First-principles data

compound	symmetry	system	expt.	method	remark	m_e* [mₑ]
BiSbSeTe2	-	sheet, +0.8% uniaxial strain in its plane, at right angles to a shortest lattice vector	-	RPBE+D3	-	0.10
ordered WS0.5Se0.5Te	P3m1, #156	pressure: 1 GPa	-	r2SCAN+rVV10	-	0.48
ordered Mg0.5Zn0.5WO4	P2, #3	+2% (001) biaxial strain	-	DFT (PBE)	-	1.50
hexagonal cadmium(II) telluride	-	-	CdTe (phase not stated): electron mass 0.096 m_e (conduction band minimum at k=0)	DFT (PBEsol)	-	0.06
Sc2AgCuCl8	P-4	+1.5% biaxial strain in the (110) plane	-	DFT (PBE)	-	1.21
InGaSSe	-	sheet, -1% biaxial strain in its plane	-	r2SCAN meta-GGA	-	0.22
MoSSe	-	two-dimensional crystal	-	GFN1-xTB (tight binding)	-	0.57
ordered Al0.5Ga0.5P0.75As0.25	Pm, #6	-1.6% strain applied along the [100] axis	-	r2SCAN+D4	-	0.30
SnBeO2	I-42d, #122	-	-	mBJ	-	0.53
Ta2O5	Cmmm	+1% biaxial strain in the (001) plane	-	mBJ	doubtful	0.55
lithium hexafluorostannate	P-31m, #162	-	-	PW91	-	0.83
ordered Ba0.5Ca0.5Mg2P2	P2/m, #10	-	-	PBE+D3	-	0.35
AgAuF4	I4/mcm	on the lattice of NaAuF4	-	DFT (PBE)	-	1.47
h-BN	P63/mmc	-2.4% uniaxial strain along [1-100], other dimensions held	-	non-SCC DFTB+LJ (tight binding)	-	0.55
Sc3In2N5	I4/mmm	-	-	DFT (PBEsol)	doubtful: the gap is so narrow that the bands may be inverted	0.24
TiAlSnLaO6	F-43m, #216	-	-	DFT (PBE)	-	1.14
ZrNa4CO6	C2, #5	-1.5% (010) biaxial strain	-	DFT (PBE)	-	0.59
ordered PbZr0.5Ti0.5O3	Imm2, #44	sheared by +3% between the [010] and [001] axes	-	DFT (PBE)	-	1.03
In2Ca2O5	Pmm2, #25	-	-	DFT (PBE)	-	0.28
rhombohedral aluminium trifluoride	-	with the lattice vectors of GaF3	-	optB88-vdW	-	1.02
Li2LuCl5	I4/m	-2.25% uniaxial strain along [110], other dimensions held	-	WC	doubtful	1.06
indium(I) fluoride	Fm-3m, #225	-	-	r2SCAN meta-GGA	-	0.17
AlB3N4	Imm2	at 1.5 GPa	-	PBE+D3(BJ)	doubtful	0.86
ordered In0.5Sc0.5N	P3m1, #156	-	-	DFT (PBE)	-	0.20